First-principles data

- ruthenium cobalt nickel silicide (Ru2Co2NiSi10) (space group C2/m), (110) surface plane, 9.1 Å film: HSE06 workfunction 4.91 eV